Calculated properties

Crystal & Space group & Functional & Result \\
\hline
monoclinic C₁₄H₁₈Cl₄MoN₂ & C2/m, no. 12 & r2SCAN+rVV10 & opposite-spin valence band edge below the VBM 1.32 eV; E_CBM(opposite spin) − E_CBM 0.82 eV \\
hexagonal SrMg₆In₄ & P-6m2, no. 187 & r2SCAN & real part of the relative permittivity at 633 nm -13; imaginary relative permittivity (2nk) at 633 nm 38 \\
Rb8Ru3O8 & C2/m & r2SCAN+rVV10 & plasma frequency 0.34 eV; vF,rms 0.41 ×10⁵ m/s; ρ0 × λ 188 ×10⁻¹⁶ Ω m²; minimum unscreened plasma frequency 0.17 eV; maximum plasma energy ħω_p 0.52 eV; ρ0λ along the best axis 83.8 ×10⁻¹⁶ Ω m² \\
trigonal WMo₂Te₄S₂ & P3m1, no. 156 & r2SCAN+rVV10 & mass per unit volume 7.45 g cm⁻³ \\